Calculated properties

crystal & space group & system & experiment & theory & remark & result \\
\hline
MnNi$_3$ & I4/mmm & - & MnNi3 (Cu3Au(L1_2) type, ordered, Pm-3m): saturation moment per atom 1.1 μB (extrapolated to 0 K, highest reported value) & DFT-HSE06 & - & net magnetization 1.49 μB per atom \\
Pb$_4$Sn$_4$S$_2$TeSe$_5$ & Pm & - & - & DFT-r2SCAN & - & energy relative to the composition-weighted average of Pb$_2$Sn$_2$SSe$_3$ and Pb$_2$Sn$_2$STe$_3$ in their R$\bar{3}$m forms 3.874 meV atom⁻¹ \\
CrIr$_2$Zn & P4/mmm & neutral H in an interstitial position, calculated in a cell of 32 atoms & - & DFT-HSE06 & - & D(E) averaged from about 0.4 eV below to about 0.4 eV above E$_F$ 0.451 states/eV per atom \\
MgAg2I4 & I-42m & - & - & DFT-PBEsol & - & cell volume per atom 35.8 Å³ per atom \\
Ti$_3$WRu$_4$(11$\bar{2}$0) slab & R$\bar{3}$m & d$_{slab}$ = 4.3 Å & - & HSE12s & - & D(E) averaged from about 0.2 eV below to about 0.2 eV above E$_F$ 0.578 states/eV per atom \\
ScIn$_3$GaN$_5$(11$\bar{2}$0) slab & R3m & d$_{slab}$ = 3.4 Å & - & r2SCAN+rVV10 & - & surface formation energy 1.45 J m⁻² \\
Cd$_2$ZnSeTe$_2$(100) slab & I$\bar{4}$m2 & d$_{slab}$ = 11.0 Å & - & rVV10 & - & E$_{vac}$ − E$_{CBM}$ 4.30 eV \\
MgTi2Pd9 & P4/mmm & - & - & DFT-r2SCAN & - & D(E) averaged from about 0.4 eV below to about 0.4 eV above E$_F$ 0.567 states/eV per atom \\
TmIn3 & Pm-3m & (111) surface, 5.3 Å film & - & DFT-r2SCAN & doubtful: the cell isn't fully relaxed & D(E) averaged from about 0.2 eV below to about 0.2 eV above E$_F$ 1.816 states/eV per atom; spin polarisation near the Fermi level -64.32 %; largest local magnetic moment (spin contribution) 1.462 μ_B \\
Mn$_2$Ga$_2$Sn(0001) slab & P$\bar{3}$m1 & d$_{slab}$ = 9.9 Å & - & DFT (LDA) & - & net magnetization 0.95 μB per atom \\
CrIr2 & Cmcm & (001) surface, 8.5 Å film & - & PET-OMat-S (machine-learned potential) & - & surface formation energy 2.44 J m⁻² \\
CoPd$_2$Ni$_2$ & I4/mmm & neutral Pd vacancy, calculated in a cell of 25 atoms & - & PBEsol+DMFT & - & maximum long-time d-shell magnetic moment in the paramagnetic phase 1.865 μ_B; maximum instantaneous local moment of a d shell 1.978 μ_B \\
Ni$_3$P & - & (001)-oriented film, approx. thickness 10 Å, Co instead of the outermost Ni & - & DFT-r2SCAN & - & D(E) averaged from about 0.2 eV below to about 0.2 eV above E$_F$ 0.565 states/eV per atom; spin polarisation near the Fermi level -9.40 %; largest local magnetic moment (spin contribution) 1.512 μ_B \\
wurtzite-derived BeSiN$_2$ & - & S substituting for N (site 2 of 2), 1-in-32 replacement & - & DFT-HSE06 & - & substitution energy 5.47 eV \\
Ag2ClBr & Fmm2 & (010) surface, 17.7 Å film & - & HSEsol & - & theoretical minimum direct band gap 2.883 eV \\
Ba$_2$SrAl$_2$As$_4$(010) slab & C2/m & d$_{slab}$ = 4.2 Å & - & HSE12s & - & ionisation energy 3.72 eV \\